Simulation summary

an O vacancy near the interface of orthorhombic HfO2(100) on amorphous SiO2, 0.4 Å into the orthorhombic HfO2 from interface 2, at a site bonded to 2 Hf / HSE06 (remark: one site in one model; a metastable level; this method missed its lab check) / defect charge transition energy (+2/+1) above the valence band edge of orthorhombic HfO2 4.70 eV / trap depth ε(+2/+1) below the o-HfO2 CBM 1.33 eV / defect level (+2/+1) above E_V of a-SiO2 5.12 eV / conduction band minimum of amorphous SiO2 minus the (+2/+1) charge transition level 2.35 eV / defect charge transition energy (+1/0) above the valence band edge of orthorhombic HfO2 4.58 eV / trap depth ε(+1/0) below the o-HfO2 CBM 1.45 eV